First-principles data

- monoclinic HfO2 (P21/c), H-S pair (H_i–S_O), at the O site with 3 Hf neighbors (average distance 2.08 Å), spin moment 1 μB in the 0 charge state and 0 μB in the -1 charge state: DD-r2SCAN (remark: one charge is never the lowest (negative U); such barriers missed their lab check, and real ones can be far lower) Marcus barrier for conduction-band electron capture by the 0 charge state 0.35 eV
- beta-Si3N4, Si-Mg pair (SiN–MgSi), on N bonded to 3 Si at 1.74 Å on average, magnetization 0 μB per cell at charge -1 and 1 μB per cell at charge -2, not the lowest-energy form at charge -1: HSE06 (remark: such barriers missed their lab check, and real ones can be far lower) Marcus barrier for conduction-band electron capture by the -1 charge state 0.06 eV, ΔE_b for h⁺ capture (Marcus), initial charge state -2 1.27 eV